Relaxed structures from a DFT study of these cases:
- MoCl5 adsorbed on a full inhibitor layer of acetic acid (bound by AcOH + OH* → C2H3O2* + H2O; 3.4 per nm²) on amorphous WO3 with 4.1 OH per nm² (a model of tungsten's native oxide)
- the reaction MoCl5 → MoCl4* + Cl* at a full inhibitor layer of acetic acid (bound by AcOH + OH* → C2H3O2* + H2O; 3.4 per nm²) on amorphous WO3 with 4.1 OH per nm² (a model of tungsten's native oxide)
- the reaction O-H* + MoCl5 → O-MoCl4* + HCl at a full inhibitor layer of acetic acid (bound by AcOH + OH* → C2H3O2* + H2O; 3.4 per nm²) on amorphous WO3 with 4.1 OH per nm² (a model of tungsten's native oxide)
- the reaction [C2H3O2]* + MoCl5 → Cl* + [C2H3O2]MoCl4 at a full inhibitor layer of acetic acid (bound by AcOH + OH* → C2H3O2* + H2O; 3.4 per nm²) on amorphous WO3 with 4.1 OH per nm² (a model of tungsten's native oxide)
- MoCl5 adsorbed on a full inhibitor layer of acetic acid (bound by AcOH + OH* → C2H3O2* + H2O; 3.4 per nm²), less one molecule per cell, on amorphous WO3 with 4.1 OH per nm² (a model of tungsten's native oxide)
- the reaction MoCl5 → MoCl4* + Cl* at a full inhibitor layer of acetic acid (bound by AcOH + OH* → C2H3O2* + H2O; 3.4 per nm²), less one molecule per cell, on amorphous WO3 with 4.1 OH per nm² (a model of tungsten's native oxide)
- the reaction [C2H3O2]* + MoCl5 → Cl* + [C2H3O2]MoCl4 at a full inhibitor layer of acetic acid (bound by AcOH + OH* → C2H3O2* + H2O; 3.4 per nm²), less one molecule per cell, on amorphous WO3 with 4.1 OH per nm² (a model of tungsten's native oxide)
- the reaction O-H* + MoCl5 → O-MoCl4* + HCl at a full inhibitor layer of acetic acid (bound by AcOH + OH* → C2H3O2* + H2O; 3.4 per nm²), less one molecule per cell, on amorphous WO3 with 4.1 OH per nm² (a model of tungsten's native oxide)

They can include metastable forms and reference structures, such as a clean host or a free molecule. Learned potentials proposed many of the starting structures, and made any amorphous part.

A slab (C6ClH11O77W24), relaxed in r2SCAN+rVV10 with the first 41 atoms held:
119
Lattice="13 0 0 -6.5 11.2583 0 0 0 30" pbc="T T F"
O 9.265 6.312 6
O 4.03 7.802 6.834
O 5.083 1.396 6.901
O 6.802 7.093 6.995
W 8.525 6.497 7.505
O 9.619 2.319 7.848
W 5.19 7.299 7.954
O -4.59 11.031 8.09
O 8.461 4.839 8.161
O -3.351 7.589 8.39
W 5.209 1.922 8.495
O -0.436 8.037 8.541
O 4.078 3.421 8.591
O 6.772 2.964 8.651
O 0 2.267 8.779
O 4.562 5.848 8.786
O 1.914 5.646 9.039
W 8.707 3.062 9.056
O 5.324 8.605 9.173
O 6.236 0.538 9.312
O -2.498 9.727 9.434
O 3.776 1.086 9.534
O 7.17 6.813 9.628
W -1.751 8.041 9.59
W 3.143 4.679 9.686
W -3.952 10.958 9.659
O -5.116 9.355 10.006
O -2.032 6.262 10.066
O 8.383 1.628 10.191
O 9.856 3.882 10.182
O 2.038 3.284 10.321
W 0.402 2.379 10.408
O 1.269 0.734 10.642
W 6.707 8.163 10.662
O -0.513 4.042 10.75
W 7.045 0.512 11.014
O 11.819 1.503 11.228
O 2.555 7.682 11.188
O 1.342 10.29 11.179
O 3.686 5.254 11.291
O -0.996 8.367 11.286
O 5.692 9.82 11.322
W -1.933 4.942 11.453
O 5.269 7.298 11.639
O 5.385 0.182 11.757
O -3.487 10.385 11.78
O 9.256 5.743 12.006
O 7.758 7.888 12.197
W 5.107 11.231 12.21
W 3.575 7.043 12.379
O 7.253 1.69 12.503
O -1.003 6.107 12.459
O 3.24 1.683 12.569
O 3.451 10.991 12.69
O 10.611 3.739 12.789
W 3.876 0.157 12.942
O 0.589 2.739 12.865
W -0.712 8.161 13.16
O 1 8.693 13.273
W 8.766 6.803 13.362
O -2.697 7.698 13.409
O 2.318 6.021 13.497
O 3.576 8.442 13.575
O -1.354 9.699 13.655
O 6.067 11.244 13.677
O 4.619 5.812 14.034
O 7.228 5.917 14.01
O 5.296 0.952 14.236
W 6.822 1.886 14.319
O 6.154 3.497 14.302
O 7.895 0.011 14.402
W 2.364 9.771 14.44
O 8.664 2.853 14.471
O 2.63 3.431 14.479
O -3.722 10.924 14.514
W 0.724 3.154 14.554
O 9.657 5.433 14.568
W 10.201 3.707 14.711
O 10.929 1.807 14.842
O -0.863 4.053 14.769
O -0.52 7.249 14.869
O 8.28 8.168 14.896
W 3.04 5.184 15.037
W 6.045 5.494 15.392
O 3.914 10.442 15.35
O 0.454 1.689 15.522
W -4.667 9.803 15.605
W 11.734 0.439 15.723
O 1.239 4.734 15.762
O 1.707 8.964 15.774
O 6.663 10.363 16.047
O 4.441 4.562 16.065
H -1.252 9.389 16.063
O 6.997 1.784 16.244
H 0.583 5.435 16.21
O 2.87 6.637 16.231
O 5.949 6.974 16.219
C -0.516 7.371 16.182
H 7.259 3.621 16.645
O 7.125 4.584 16.595
C -1.03 8.619 16.797
H 4.715 0.658 16.938
O -0.114 6.444 16.88
Cl 10.191 3.766 17
O -3.817 9.704 17.072
C 6.82 0.791 17.185
O 11.431 0.828 17.339
H -1.93 8.382 17.364
O 7.709 0.05 17.481
H 4.104 8.486 17.513
H -0.278 8.987 17.495
C 2.982 6.681 17.616
C 5.434 0.817 17.745
H 2.434 8.689 18.014
C 3.31 8.045 18.114
H 5.226 1.804 18.161
O 2.828 5.688 18.262
H 5.317 0.052 18.507
H 3.603 7.978 19.158

A molecule (C2Cl4H3MoO2, net moment 1 μB), relaxed in r2SCAN+rVV10:
12
C2Cl4H3MoO2
C 1.225 -1.742 -0.648
C 0.409 -0.582 -0.231
O 0.691 0.113 0.799
O -0.628 -0.204 -0.861
H 2.266 -1.434 -0.742
H 0.859 -2.147 -1.586
H 1.178 -2.504 0.132
Mo -0.97 1.376 0.505
Cl -2.202 -0.123 1.767
Cl 0.397 2.69 -0.822
Cl -2.786 1.999 -0.643
Cl -0.439 2.56 2.328

A slab (C8H14O79W24), relaxed in r2SCAN+rVV10 with the first 41 atoms held:
125
Lattice="13 0 0 -6.5 11.2583 0 0 0 27.5" pbc="T T F"
O 9.265 6.312 6
O 4.03 7.802 6.834
O 5.083 1.396 6.901
O 6.802 7.093 6.995
W 8.525 6.497 7.505
O 9.619 2.319 7.848
W 5.19 7.299 7.954
O -4.59 11.031 8.09
O 8.461 4.839 8.161
O -3.351 7.589 8.39
W 5.209 1.922 8.495
O -0.436 8.037 8.541
O 4.078 3.421 8.591
O 6.772 2.964 8.651
O 0 2.267 8.779
O 4.562 5.848 8.786
O 1.914 5.646 9.039
W 8.707 3.062 9.056
O 5.324 8.605 9.173
O 6.236 0.538 9.312
O -2.498 9.727 9.434
O 3.776 1.086 9.534
O 7.17 6.813 9.628
W -1.751 8.041 9.59
W 3.143 4.679 9.686
W -3.952 10.958 9.659
O -5.116 9.355 10.006
O -2.032 6.262 10.066
O 8.383 1.628 10.191
O 9.856 3.882 10.182
O 2.038 3.284 10.321
W 0.402 2.379 10.407
O 1.269 0.734 10.642
W 6.707 8.163 10.662
O -0.513 4.042 10.75
W 7.045 0.512 11.014
O 11.819 1.503 11.228
O 2.555 7.682 11.188
O 1.342 10.29 11.179
O 3.686 5.254 11.291
O -0.996 8.367 11.286
O 5.695 9.825 11.317
W -1.933 4.95 11.438
O 5.27 7.305 11.64
O 5.376 0.174 11.742
O -3.492 10.383 11.774
O 9.261 5.734 12.01
O 7.779 7.89 12.184
W 5.12 11.23 12.216
W 3.575 7.038 12.379
O 3.226 1.688 12.547
O 7.24 1.673 12.506
O -1.004 6.1 12.454
O 3.466 10.982 12.696
O 10.6 3.733 12.781
W 3.873 0.168 12.928
O 0.594 2.754 12.859
W -0.725 8.161 13.163
O 0.991 8.68 13.279
W 8.751 6.791 13.365
O -2.695 7.674 13.441
O 2.306 6.016 13.493
O 3.575 8.436 13.578
O -1.364 9.699 13.653
O 6.089 11.22 13.682
O 4.613 5.813 14.009
O 7.196 5.946 13.971
O 5.277 0.959 14.211
W 6.815 1.884 14.338
O 6.163 3.5 14.305
O 8.672 2.787 14.445
W 2.357 9.752 14.443
O 1.385 11.238 14.382
W 0.735 3.162 14.549
O 2.652 3.432 14.482
O -3.733 10.928 14.501
O 9.633 5.396 14.583
W 10.196 3.668 14.656
O 10.954 1.78 14.778
O -0.862 4.042 14.785
O -0.514 7.247 14.874
O 8.263 8.173 14.89
W 3.081 5.185 15.009
W 6.089 5.463 15.424
O 3.91 10.443 15.362
O 0.468 1.694 15.511
W -4.676 9.809 15.591
W 11.735 0.433 15.708
O 1.256 4.745 15.742
O 1.704 8.954 15.785
O 4.491 4.564 16.069
H -1.272 9.38 16.065
O 6.658 10.37 16.063
O 6.958 1.679 16.22
H 0.594 5.426 16.169
O 2.908 6.632 16.218
O 5.933 6.962 16.209
C -0.546 7.358 16.182
O 7.338 4.654 16.457
O 10.195 3.665 16.586
H 4.634 0.641 16.81
C -1.047 8.611 16.799
O -0.18 6.413 16.88
H 8.093 4.886 17.122
O -3.817 9.705 17.054
C 6.729 0.732 17.176
O 11.425 0.886 17.313
H -1.942 8.381 17.377
H 4.134 8.444 17.529
H -0.285 8.979 17.486
O 7.598 0.004 17.563
C 2.961 6.67 17.598
C 5.312 0.779 17.656
C 10.183 4.319 17.734
O 9.253 5.068 18.014
H 2.461 8.689 18.003
H 5.107 1.771 18.063
C 3.317 8.022 18.114
H -0.751 4.375 18.156
O 2.744 5.685 18.244
H 5.134 0.016 18.407
C -1.672 4.038 18.635
H -1.592 2.958 18.77
H 3.589 7.94 19.163
H -1.801 4.548 19.584

A slab (C8Cl5H14MoO79W24, net moment 1 μB), relaxed in r2SCAN+rVV10 with the first 41 atoms held:
131
Lattice="13 0 0 -6.5 11.2583 0 0 0 30" pbc="T T F"
O 9.265 6.312 6
O 4.03 7.802 6.834
O 5.083 1.396 6.901
O 6.802 7.093 6.995
W 8.525 6.497 7.505
O 9.619 2.319 7.848
W 5.19 7.299 7.954
O -4.59 11.031 8.09
O 8.461 4.839 8.161
O -3.351 7.589 8.39
W 5.209 1.922 8.495
O -0.436 8.037 8.541
O 4.078 3.421 8.591
O 6.772 2.964 8.651
O 0 2.267 8.779
O 4.562 5.848 8.786
O 1.914 5.646 9.039
W 8.707 3.062 9.056
O 5.324 8.605 9.173
O 6.236 0.538 9.312
O -2.498 9.727 9.434
O 3.776 1.086 9.534
O 7.17 6.813 9.628
W -1.751 8.041 9.59
W 3.143 4.679 9.686
W -3.952 10.958 9.659
O -5.116 9.355 10.006
O -2.032 6.262 10.066
O 8.383 1.628 10.191
O 9.856 3.882 10.182
O 2.038 3.284 10.321
W 0.402 2.379 10.408
O 1.269 0.734 10.642
W 6.707 8.163 10.662
O -0.513 4.042 10.75
W 7.045 0.512 11.014
O 11.819 1.503 11.228
O 2.555 7.682 11.188
O 1.342 10.29 11.179
O 3.686 5.254 11.291
O -0.996 8.367 11.286
W -1.935 4.942 11.44
O 5.699 9.835 11.356
O 5.269 7.31 11.64
O 5.374 0.186 11.734
O -3.486 10.378 11.755
O 9.251 5.745 12.004
O 7.765 7.916 12.204
W 5.086 11.249 12.202
W 3.576 7.03 12.374
O 3.205 1.693 12.531
O 7.253 1.668 12.515
O -1.005 6.089 12.468
O 3.432 11.015 12.656
O 10.573 3.736 12.814
W 3.865 0.177 12.906
O 0.566 2.737 12.873
W -0.789 8.141 13.161
O 0.984 8.663 13.31
W 8.734 6.784 13.363
O -2.692 7.689 13.386
O 2.28 6.039 13.493
O 3.584 8.449 13.571
O -1.363 9.707 13.638
O 12.49 0.039 13.742
O 7.17 5.942 13.912
O 4.579 5.789 13.966
O 5.26 0.959 14.193
W 6.793 1.881 14.334
O 6.148 3.498 14.28
W 2.258 9.686 14.382
O -3.76 10.896 14.442
O 1.385 11.227 14.371
O 8.669 2.773 14.471
O 2.632 3.431 14.479
W 0.723 3.143 14.561
O 9.614 5.435 14.59
W 10.168 3.699 14.675
O -0.895 3.989 14.817
O -0.549 7.278 14.89
O 10.9 1.764 15.04
W 3.048 5.191 15.001
O -4.623 8.1 14.962
O 3.963 10.408 15.326
W 6.057 5.47 15.375
O 0.466 1.662 15.506
W 11.752 0.33 15.635
W -4.599 9.773 15.599
O 1.219 4.751 15.713
O 1.737 9.005 15.84
O 4.474 4.573 16.042
O 6.702 10.304 15.984
O 5.879 6.995 16.093
O 6.905 1.698 16.223
H 0.551 5.421 16.161
O 2.886 6.617 16.229
C -0.565 7.359 16.205
H -1.179 9.424 16.154
O 7.317 4.688 16.415
O 10.124 3.782 16.628
O -0.214 6.391 16.875
C -1.034 8.606 16.855
O -3.71 9.836 17.04
O 8.677 0.665 17.107
H 7.994 4.936 17.136
C 7.598 1.175 17.262
H -1.97 8.393 17.376
C 2.925 6.58 17.626
H -0.306 8.887 17.615
Cl 11.613 0.713 17.841
C 10.151 4.442 17.759
H 2.919 8.7 17.814
H 4.507 7.944 17.898
H -0.788 3.972 18.002
O 9.17 5.122 18.09
O 2.576 5.598 18.208
C 3.463 7.84 18.204
H 5.851 0.98 18.466
C 6.876 1.342 18.555
C -1.646 4.257 18.605
Cl 7.534 7.777 18.554
H 6.813 2.409 18.79
H -1.447 5.158 19.181
H 7.404 0.822 19.349
H -1.867 3.453 19.312
H 3.398 7.791 19.287
Cl 6.384 4.976 19.549
Cl -2.706 7.285 20.144
Mo 8.189 6.297 20.23
Cl 9.123 4.397 21.169
O 7.555 7.03 21.562

A slab (C8Cl5H14MoO79W24, net moment 1 μB), relaxed in r2SCAN+rVV10 with the first 41 atoms held:
131
Lattice="13 0 0 -6.5 11.2583 0 0 0 30" pbc="T T F"
O 9.265 6.312 6
O 4.03 7.802 6.834
O 5.083 1.396 6.901
O 6.802 7.093 6.995
W 8.525 6.497 7.505
O 9.619 2.319 7.848
W 5.19 7.299 7.954
O -4.59 11.031 8.09
O 8.461 4.839 8.161
O -3.351 7.589 8.39
W 5.209 1.922 8.495
O -0.436 8.037 8.541
O 4.078 3.421 8.591
O 6.772 2.964 8.651
O 0 2.267 8.779
O 4.562 5.848 8.786
O 1.914 5.646 9.039
W 8.707 3.062 9.056
O 5.324 8.605 9.173
O 6.236 0.538 9.312
O -2.498 9.727 9.434
O 3.776 1.086 9.534
O 7.17 6.813 9.628
W -1.751 8.041 9.59
W 3.143 4.679 9.686
W -3.952 10.958 9.659
O -5.116 9.355 10.006
O -2.032 6.262 10.066
O 8.383 1.628 10.191
O 9.856 3.882 10.182
O 2.038 3.284 10.321
W 0.402 2.379 10.408
O 1.269 0.734 10.642
W 6.707 8.163 10.662
O -0.513 4.042 10.75
W 7.045 0.512 11.014
O 11.819 1.503 11.228
O 2.555 7.682 11.188
O 1.342 10.29 11.179
O 3.686 5.254 11.291
O -0.996 8.367 11.286
W -1.942 4.939 11.449
O 5.696 9.836 11.357
O 5.257 7.312 11.635
O 5.373 0.183 11.73
O -3.487 10.38 11.752
O 9.241 5.752 11.974
O 7.752 7.895 12.193
W 5.079 11.248 12.2
W 3.575 7.037 12.378
O 3.203 1.693 12.528
O 7.244 1.673 12.513
O -1.01 6.092 12.467
O 3.423 11.018 12.654
O 10.577 3.739 12.803
W 3.861 0.177 12.908
O 0.571 2.734 12.861
W -0.796 8.146 13.162
O 0.979 8.665 13.311
W 8.748 6.755 13.372
O -2.7 7.703 13.369
O 2.273 6.039 13.492
O 3.578 8.455 13.575
O -1.361 9.715 13.638
O 12.478 0.05 13.738
O 7.158 5.939 13.905
O 4.572 5.792 13.962
O 5.253 0.962 14.187
W 6.786 1.886 14.333
O 6.138 3.501 14.289
W 2.251 9.693 14.382
O -3.756 10.898 14.447
O 1.375 11.234 14.371
O 8.654 2.784 14.464
O 2.629 3.435 14.473
W 0.719 3.146 14.55
O 9.608 5.445 14.56
W 10.17 3.673 14.681
O -0.889 4.001 14.801
O -0.566 7.282 14.891
O -4.643 8.104 14.945
W 3.042 5.194 14.999
O 10.887 1.791 15.053
O 3.947 10.426 15.321
W 6.052 5.485 15.369
O 0.458 1.666 15.495
W 11.745 0.338 15.634
W -4.611 9.77 15.592
O 1.222 4.742 15.729
O 1.727 9.013 15.839
O 4.468 4.586 16.042
O 6.695 10.305 15.982
O 5.867 7.013 16.08
H -1.159 9.445 16.143
O 6.896 1.697 16.22
H 0.562 5.419 16.166
O 2.875 6.632 16.214
C -0.558 7.376 16.206
O 7.306 4.708 16.425
O 10.118 3.824 16.629
C -1.025 8.629 16.849
O -0.193 6.418 16.88
O -3.734 9.799 17.044
O 8.618 0.62 17.15
H 7.971 4.934 17.156
C 7.513 1.081 17.257
H -1.968 8.423 17.358
C 2.944 6.625 17.607
H -0.303 8.908 17.616
H 4.392 8.171 17.661
Cl 11.602 0.715 17.847
C 10.154 4.454 17.769
H 2.739 8.713 17.926
H -0.77 4.024 17.955
O 9.162 5.099 18.141
C 3.45 7.916 18.15
O 2.63 5.649 18.22
H 5.683 0.672 18.267
C 6.668 1.088 18.487
C -1.62 4.276 18.585
Cl 7.501 7.678 18.565
H 6.513 2.123 18.803
H -1.424 5.165 19.179
H 3.592 7.818 19.223
H 7.156 0.528 19.279
H -1.807 3.447 19.273
Cl 6.477 4.837 19.632
Cl -2.696 7.305 20.104
Mo 8.242 6.238 20.23
Cl 9.262 4.412 21.218
O 7.607 6.975 21.561

A slab (C8Cl5H14MoO79W24, net moment 1 μB), relaxed in r2SCAN+rVV10 with the first 41 atoms held:
131
Lattice="13 0 0 -6.5 11.2583 0 0 0 30" pbc="T T F"
O 9.265 6.312 6
O 4.03 7.802 6.834
O 5.083 1.396 6.901
O 6.802 7.093 6.995
W 8.525 6.497 7.505
O 9.619 2.319 7.848
W 5.19 7.299 7.954
O -4.59 11.031 8.09
O 8.461 4.839 8.161
O -3.351 7.589 8.39
W 5.209 1.922 8.495
O -0.436 8.037 8.541
O 4.078 3.421 8.591
O 6.772 2.964 8.651
O 0 2.267 8.779
O 4.562 5.848 8.786
O 1.914 5.646 9.039
W 8.707 3.062 9.056
O 5.324 8.605 9.173
O 6.236 0.538 9.312
O -2.498 9.727 9.434
O 3.776 1.086 9.534
O 7.17 6.813 9.628
W -1.751 8.041 9.59
W 3.143 4.679 9.686
W -3.952 10.958 9.659
O -5.116 9.355 10.006
O -2.032 6.262 10.066
O 8.383 1.628 10.191
O 9.856 3.882 10.182
O 2.038 3.284 10.321
W 0.402 2.379 10.408
O 1.269 0.734 10.642
W 6.707 8.163 10.662
O -0.513 4.042 10.75
W 7.045 0.512 11.014
O 11.819 1.503 11.228
O 2.555 7.682 11.188
O 1.342 10.29 11.179
O 3.686 5.254 11.291
O -0.996 8.367 11.286
O 5.695 9.82 11.297
W -1.934 4.952 11.447
O 5.284 7.299 11.637
O 5.387 0.194 11.773
O -3.463 10.346 11.763
O 9.295 5.756 12.037
O 7.794 7.899 12.182
W 5.12 11.224 12.194
O -0.969 6.096 12.443
W 3.581 7.04 12.377
O 7.245 1.72 12.497
O 3.159 1.573 12.71
O 3.466 10.978 12.67
O 0.608 2.811 12.826
O 10.608 3.742 12.805
W 3.869 0.058 12.994
W -0.672 8.14 13.146
O 1.048 8.674 13.288
W 8.777 6.847 13.381
O -2.638 7.686 13.421
O 2.325 6.039 13.484
O 3.609 8.442 13.575
O -1.278 9.689 13.65
O 6.083 11.223 13.661
O 4.637 5.808 13.997
O 7.241 5.957 13.992
O 5.324 0.941 14.231
W 6.833 1.874 14.314
O 7.96 0.017 14.355
O 6.161 3.478 14.384
W 2.395 9.762 14.428
O 8.676 2.828 14.473
W 0.768 3.175 14.521
O 2.677 3.467 14.456
O -3.656 10.677 14.536
O 9.673 5.438 14.611
W 10.202 3.712 14.689
O -0.853 4.008 14.797
O -0.465 7.214 14.844
O -4.656 8.248 14.836
O 10.926 1.778 14.851
W 3.102 5.207 15.014
O 3.987 10.422 15.322
O 0.48 1.666 15.409
W 6.106 5.504 15.432
W 11.798 0.438 15.654
O 1.257 4.784 15.688
O 1.738 9.048 15.82
W -4.524 9.721 15.877
H -1.284 9.373 15.973
O 6.838 10.354 15.987
O 4.501 4.624 16.092
H 0.595 5.442 16.146
C -0.545 7.35 16.149
O 2.904 6.679 16.19
O 5.922 7.024 16.163
O 7.091 1.596 16.265
O 7.323 4.709 16.513
O 10.199 3.688 16.612
C -1.072 8.612 16.722
O -0.193 6.421 16.872
O -3.522 10.812 17.086
O 5.2 0.992 17.235
H 8.065 4.86 17.215
O 11.564 0.769 17.305
C 6.422 1.181 17.303
H -1.96 8.379 17.31
H 4.167 8.495 17.406
H -0.34 8.999 17.428
Cl 2.476 2.507 17.61
C 2.951 6.741 17.574
Cl -4.495 8.261 17.674
C 10.18 4.255 17.81
C 3.423 8.066 18.074
H 2.568 8.743 18.111
H 8.245 0.641 18.236
H -0.749 4.431 18.18
O 9.209 4.912 18.162
O 2.633 5.798 18.236
Mo 3.458 0.624 18.541
C 7.254 0.989 18.524
H -1.458 2.917 18.711
C -1.629 3.993 18.655
H 7.369 1.963 19.008
H 3.82 7.938 19.077
H 6.774 0.314 19.227
H -1.762 4.425 19.642
Cl -1.967 10.069 19.565
Cl 1.581 0.216 19.739
Cl 4.526 2.016 20.026

A slab (C8H14O79W24), relaxed in r2SCAN+rVV10 with the first 41 atoms held:
125
Lattice="13 0 0 -6.5 11.2583 0 0 0 27.5" pbc="T T F"
O 9.265 6.312 6
O 4.03 7.802 6.834
O 5.083 1.396 6.901
O 6.802 7.093 6.995
W 8.525 6.497 7.505
O 9.619 2.319 7.848
W 5.19 7.299 7.954
O -4.59 11.031 8.09
O 8.461 4.839 8.161
O -3.351 7.589 8.39
W 5.209 1.922 8.495
O -0.436 8.037 8.541
O 4.078 3.421 8.591
O 6.772 2.964 8.651
O 0 2.267 8.779
O 4.562 5.848 8.786
O 1.914 5.646 9.039
W 8.707 3.062 9.056
O 5.324 8.605 9.173
O 6.236 0.538 9.312
O -2.498 9.727 9.434
O 3.776 1.086 9.534
O 7.17 6.813 9.628
W -1.751 8.041 9.59
W 3.143 4.679 9.686
W -3.952 10.958 9.659
O -5.116 9.355 10.006
O -2.032 6.262 10.066
O 8.383 1.628 10.191
O 9.856 3.882 10.182
O 2.038 3.284 10.321
W 0.402 2.379 10.407
O 1.269 0.734 10.642
W 6.707 8.163 10.662
O -0.513 4.042 10.75
W 7.045 0.512 11.014
O 11.819 1.503 11.228
O 2.555 7.682 11.188
O 1.342 10.29 11.179
O 3.686 5.254 11.291
O -0.996 8.367 11.286
O 5.7 9.826 11.31
W -1.933 4.949 11.434
O 5.272 7.309 11.644
O 5.382 0.162 11.747
O -3.488 10.376 11.769
O 9.264 5.745 12.023
O 7.783 7.897 12.191
W 5.117 11.227 12.21
O -1.004 6.101 12.445
W 3.575 7.038 12.381
O 3.228 1.685 12.521
O 7.231 1.691 12.497
O 3.464 10.968 12.68
O 10.602 3.735 12.776
W 3.866 0.169 12.927
O 0.596 2.745 12.861
W -0.729 8.154 13.161
O 0.994 8.682 13.274
W 8.75 6.801 13.375
O 2.309 6.002 13.48
O -2.68 7.663 13.469
O 3.564 8.424 13.594
O -1.363 9.686 13.663
O 6.079 11.214 13.681
O 4.619 5.806 14.005
O 7.203 5.951 13.985
O 5.268 0.971 14.197
W 6.8 1.883 14.329
O 1.388 11.251 14.348
O 8.665 2.805 14.421
O 6.15 3.5 14.356
W 2.318 9.741 14.43
O 2.661 3.417 14.463
O -3.759 10.949 14.483
W 0.736 3.148 14.553
W 10.191 3.667 14.647
O 9.643 5.4 14.597
O 10.939 1.776 14.755
O -0.859 4.031 14.786
O -0.427 7.171 14.83
O -4.723 8.192 14.909
W 3.077 5.167 14.996
W 6.078 5.478 15.433
O 3.88 10.447 15.352
O 0.452 1.681 15.515
W -4.708 9.846 15.587
W 11.706 0.428 15.697
O 1.273 4.716 15.742
O 1.657 9.013 15.809
O 4.482 4.586 16.083
C -0.728 7.147 16.105
O 6.606 10.359 16.053
O 7.045 1.648 16.21
H 0.6 5.41 16.188
O 2.88 6.64 16.185
O 5.918 6.985 16.201
H -1.557 9.108 16.169
H -2.689 7.75 16.365
O 7.341 4.689 16.474
O 10.185 3.639 16.581
C -1.697 8.13 16.621
O -0.238 6.283 16.835
O -0.41 11.027 16.97
C 6.903 0.639 17.113
H 8.112 4.949 17.095
O -3.889 9.786 17.068
O 11.366 0.884 17.3
H 4.07 8.475 17.471
C 2.921 6.677 17.561
C 10.226 4.348 17.698
H -1.63 8.207 17.701
H 8.878 0.686 17.884
O 9.341 5.155 17.956
H 2.412 8.666 18.036
H -0.702 4.055 18.052
C 3.293 8.024 18.085
O 2.678 5.701 18.213
C 7.854 0.787 18.255
C -1.641 4.03 18.604
H 7.767 1.789 18.678
H 7.654 0.034 19.012
H 11.228 3.005 18.96
H 3.616 7.923 19.118
H -1.612 4.725 19.438
